Computed values

According to r²SCAN+rVV10, KAcO2 (P21/c) has a volume of 19.3 Å3/atom.
According to r²SCAN, Cu6Pd4Po4Te7 (P-3m1) has a volume of 22.6 Å3/atom.
At the r²SCAN level, WPtGa4 (F222) shows a volume of 15.1 Å3/atom.
At the r²SCAN+U level, CuTi2O5 (C2/c) shows a volume of 10.6 Å3/atom.
At the r²SCAN level, Li2Lu2Y4N7 (R3m) shows a volume of 13.2 Å3/atom.
According to r²SCAN+rVV10, HfZrCl8 (P2) has a volume of 27.0 Å3/atom.
According to r²SCAN, BeCr2S4 (Fd-3m) has a volume of 16.2 Å3/atom.
At the r²SCAN+rVV10 level, Y4Sb3Te3 (P4mm) shows a volume of 29.5 Å3/atom.